## La4MgMo2O12 (lanthanum magnesium molybdenum oxide) (P-1)
r²SCAN+U results
elastic constant (C11): 193 GPa
elastic constant (C12): 82.0 GPa
elastic constant (C13): 71.9 GPa
elastic constant (C22): 138 GPa
elastic constant (C23): 75.8 GPa
elastic constant (C33): 188 GPa

## La-Ir-Pt-Zn compound La3IrPt2Zn3 (P-62m)
r2SCAN meta-GGA results
formation energy: -0.87 eV per atom

## Rb3CeY3Se8 (rubidium cerium yttrium selenide) (R-3m)
r²SCAN+rVV10 shifted to the HSE06 gap results
refractive index at 589 nm (across c): 2.60
refractive index at 589 nm (along c): 2.25

## Ag2PdF6 (silver palladium fluoride) (P-31m)
r²SCAN + SOC results
valence spin splitting: 0.00 meV
valence spin splitting coefficient α: 0.00 eV Å
conduction spin splitting: 0.00 meV
conduction spin splitting coefficient α: 0.00 eV Å